At the GGA-PBEsol level, wurtzite AlN [P63mc] shows a longitudinal speed of sound in a polycrystal of 10.55 km/s, a transverse speed of sound in a polycrystal of 6.069 km/s and an elastic Debye temperature of 917.5 K. Measurements on AlN (P63mc) find a longitudinal speed of sound of 10.45 km/s (ceramic, sintered, 1-2% porosity, typical value), a transverse speed of sound of 6333 m/s (wurtzite) and a Debye temperature of 903 K (hexagonal, from elastic constants, from single-crystal elastic constants).